DFT results

## sulvanite (VCu3S4), temperature: 300
r2SCAN+rVV10 results
κL along c at 300 K (r2SCAN-BTE): 10.84 W/(m·K)

## pyrochlore In2Pt2O7, temperature: 300
r2SCAN meta-GGA results
κL along c at 300 K (r2SCAN-BTE): 15.23 W/(m·K)

## Ba6LaYB6O18 in R-3, temperature: 300
r2SCAN meta-GGA results
κL along c at 300 K (r2SCAN-BTE): 1.42 W/(m·K)

## ZnMg2N2 in P63/mmc, temperature: 300, grain: 20
r2SCAN meta-GGA results
κL along c at 300 K (r2SCAN-BTE): 11.31 W/(m·K)

## ZnMgSi2N4 in P21, temperature: 300, grain: 20
r2SCAN meta-GGA results
κL along c at 300 K (r2SCAN-BTE): 36.02 W/(m·K)

## DyAlWO6 in Pna21, temperature: 300
r2SCAN meta-GGA results
κL along c at 300 K (r2SCAN-BTE): 8.71 W/(m·K)

## Bi2ZrCs2 in Ibam, temperature: 300
r2SCAN meta-GGA results
κL along c at 300 K (r2SCAN-BTE): 1.06 W/(m·K)

## SnSr3I2 in C2/m, temperature: 300
r2SCAN+rVV10 results
κL along c at 300 K (r2SCAN-BTE): 0.54 W/(m·K)

## BeGeN2 in P-4m2, temperature: 300
r2SCAN meta-GGA results
κL along c at 300 K (r2SCAN-BTE): 67.24 W/(m·K)

## AgZn2GaTe4 in I-42m, temperature: 300
r2SCAN meta-GGA results
κL along c at 300 K (r2SCAN-BTE): 4.31 W/(m·K)

## CaSnN2 in R-3m, temperature: 300
r2SCAN meta-GGA results
κL along c at 300 K (r2SCAN-BTE): 12.52 W/(m·K)

## Al2MgSiP4 in I-4, temperature: 300
r2SCAN+rVV10 results
κL along c at 300 K (r2SCAN-BTE): 38.94 W/(m·K)

## Ge2Te3 in R-3, temperature: 300
r2SCAN+D4 results
κL along c at 300 K (r2SCAN-BTE): 0.29 W/(m·K)

## Lu4C3 in I-43d, temperature: 300
r2SCAN meta-GGA results
κL along c at 300 K (r2SCAN-BTE): 5.25 W/(m·K)

## BaSr2Ge3O9 in P-1, temperature: 300
r2SCAN meta-GGA results
κL along c at 300 K (r2SCAN-BTE): 1.55 W/(m·K)

## 3C-AlN, temperature: 300
r2SCAN meta-GGA results
κL along c at 300 K (r2SCAN-BTE): 312.84 W/(m·K)
experimental value: AlN (phase not stated): thermal conductivity 180 W/(m K) (ceramic, sintered with 8% Y2O3, yttrium aluminate second phase)